{"compound": "B2 CsCl", "system": "(110)-oriented surface, 8.6 Å film", "method": "PET-OMAD-S (machine-learned potential)", "surface energy [J/m²]": 0.16}